DFT results

- cubic rhenium monosilicide (ReSi) [P2$_1$3]: DFT (r2SCAN) wavelength of the dip in reflectivity 720 nm, minimum reflectance of the dip 32 %
- monoclinic Ca1 K1 P1 Se4 [P2$_1$/m]: r2SCAN+rVV10 modulus of the calcium nuclear quadrupole coupling e²Qq/h 1.55 MHz, highest zero-field quadrupole resonance frequency of the Ca nuclei 0.310 MHz, electric field gradient V$_{zz}$ at P -0.50 ×10²¹ V/m², P-site field-gradient asymmetry parameter 0.51
- monoclinic Cs2 F6 Na1 V1 [C2/m]: hybrid DFT (HSE06) computed band-gap energy 3.64 eV
- cubic Ba2 Mn1 O6 Pu1 [Fm$\bar{3}$m]: hybrid DFT (HSE06) computed band-gap energy 0.63 eV
- tetragonal Rh1 Zn2 [I4$_1$/amd]: DFT (r2SCAN) reflectance at a wavelength of 450 nm 46 %, reflectance at a wavelength of 550 nm 46 %, reflectance at a wavelength of 633 nm 54 %, reflectance at a wavelength of 650 nm 56 %
- tetragonal Nb7 Ta1 [I4/mmm]: DFT (r2SCAN) nearest-neighbour Nb–Nb distance 2.85 Å, first-neighbor distance r(Ta–Nb) 2.86 Å
- cubic Cl6 Fr2 Na1 Pm1 [Fm$\bar{3}$m]: r2SCAN+rVV10 shifted to the HSE06 gap direct optical absorption onset E$_{onset}$ at 10 μm⁻¹ 6.63 eV, α$_{dir}$(589 nm) 0.00 per μm, maximum theoretical PV efficiency for a 0.5-micrometer-thick absorber (direct absorption only) 0.0 %
- triclinic Cl8 K1 Mn1 Sn2 [P$\bar{1}$]: r2SCAN+U+rVV10 cell volume per atom 26.7 Å³/atom
- B2S3 [R-3c]: r2SCAN+rVV10 DOS effective mass m$_d$* of the conduction band 0.56 mₑ, CB effective density of states at room temperature 1.1e+19 cm^-3, energy of the next conduction band above the lowest one 0.69 eV, hole effective mass 0.81 mₑ, density-of-states mass m$_d$* for holes 2.4 mₑ, effective density of states in the valence band at room temperature 9.5e+19 cm^-3
- cubic C1 Lu3 Tl1 [Pm$\bar{3}$m]: DFT (r2SCAN) density of states at the Fermi energy 0.054 per eV per atom
- monoclinic Li1 Na2 S4 U1 [P2/m]: r2SCAN shifted to the HSE06 gap computed absorption onset relative to the band gap 0.45 eV, direct optical absorption onset E$_{onset}$ at 10 μm⁻¹ 3.34 eV, α$_{dir}$(589 nm) 0.00 per μm, maximum theoretical PV efficiency for a 0.5-micrometer-thick absorber (direct absorption only) 6.5 %
- NiPd2Ag [P4/mmm]: DFT (r2SCAN) reflectance at a wavelength of 450 nm 59 %, reflectance at a wavelength of 550 nm 65 %, reflectance at a wavelength of 633 nm 68 %, reflectance at a wavelength of 650 nm 68 %
- hexagonal Al1 Co1 Hf1 [P$\bar{6}$2m]: DFT (r2SCAN) density of states at the Fermi level with spin-orbit coupling 0.56 per eV per atom, binding energy per atom relative to free atoms (SOC included) 5.27 eV per atom
- monoclinic Cr1 Hf1 Sb4 [Cm]: DFT (r2SCAN) 11 component of the elastic stiffness tensor in Voigt notation 142 GPa, 12 component of the elastic stiffness tensor in Voigt notation 58.3 GPa, 13 component of the elastic stiffness tensor in Voigt notation 35.7 GPa, 22 component of the elastic stiffness tensor in Voigt notation 78.1 GPa, 23 component of the elastic stiffness tensor in Voigt notation 40.5 GPa, 33 component of the elastic stiffness tensor in Voigt notation 89.5 GPa
- La2AgAu4Ge3 [P-4m2]: DFT (r2SCAN) cell volume per atom 21.3 Å³/atom
- monoclinic Ba4 Br2 Pb1 Te1 [P2/m]: r2SCAN+rVV10 cell volume per atom 41.5 Å³/atom